DFT results

Q: What does r²SCAN give for ordered PtSn0.75Ge0.25 (space group P63/mmc)?
A: The net magnetic moment μ is 0.00 Bohr magnetons per atom.

Q: What does r²SCAN give for a (001)-oriented surface of Mg2Cr8Ir4Pd9Ag (space group P4/mmm) (remark: on the Mg2PdAg side of (001), C next to Pd, O to Ag and Mg)?
A: The r2SCAN E_act for CO2_ads dissociation is 0.85 eV, the r2SCAN transition-state energy for CO2 dissociation is 0.00 eV and the r2SCAN energy of CO2 fragments coadsorbed on neighboring sites is -0.54 eV.

Task: estimate the r²SCAN result for Ta6CN (space group P-31c).
Answer: formation energy per atom -0.55 eV per atom

Task: estimate the r²SCAN result for BaLuHO2 (space group P3221).
Answer: high-frequency dielectric constant ε_∞ (r2SCAN) 4.12